Computed values

We ran r2SCAN+U+rVV10 on RbKCoBr4 (P2_1/m, No. 11) and found that its electron effective mass along a direction 11° from [001] is 16 m_e.